1. orthorhombic W2RuPt in Pmmm, No. 47: HSE density of electronic states g(E) within roughly 0.2 eV on either side of the Fermi level 0.392 states/eV per atom, average v_F 7.122 10⁵ m/s
2. cubic K2ZrRuO6 in Fm-3m, No. 225: LDA density of electronic states g(E) within roughly 0.2 eV on either side of the Fermi level 0.487 states/eV per atom
3. orthorhombic BePbPAs in I2_12_12_1, No. 24, using the BeSnPAs cell parameters: LDA density of electronic states g(E) within roughly 0.2 eV on either side of the Fermi level 0.039 states/eV per atom
4. rhombohedral SrNiZnGa in R3m, No. 160: BEEF-vdW density of electronic states g(E) within roughly 0.2 eV on either side of the Fermi level 0.571 states/eV per atom, average v_F 4.250 10⁵ m/s
5. 2H-niobium disulfide: r2SCAN+D3(BJ) density of electronic states g(E) within roughly 0.2 eV on either side of the Fermi level 0.888 states/eV per atom
6. orthorhombic Mo3Al in Immm, No. 71: SG4 density of electronic states g(E) within roughly 0.2 eV on either side of the Fermi level 0.739 states/eV per atom, average v_F 3.803 10⁵ m/s
7. monoclinic ReSSe in C2/m, No. 12: rVV10 density of electronic states g(E) within roughly 0.2 eV on either side of the Fermi level 0.794 states/eV per atom, G_H 29.54 GPa, aggregate Young's modulus Y (VRH) 73.83 GPa, Poisson's ratio (Hill) 0.250
8. cubic TiWNiAl in F-43m, No. 216: r²SCAN density of electronic states g(E) within roughly 0.2 eV on either side of the Fermi level 1.239 states/eV per atom, average v_F 2.234 10⁵ m/s, direction-averaged ω_p 4.026 eV, (ρλ)_avg over directions 8.013 10⁻¹⁶ Ω m²